DFT results

According to r²SCAN, Cr2CaSe4 in Imma has a splitting between majority- and minority-spin CBMs of 0.39 eV.
According to r2SCAN+U, elpasolite CrKCs2F6 has a splitting between majority- and minority-spin CBMs of 0.84 eV.